According to DFT-PBE, ordered Hf0.25Zr0.75S2 in P-4m2 has a lowest zone-center optical phonon frequency (negative if imaginary) of -69.73 cm-1.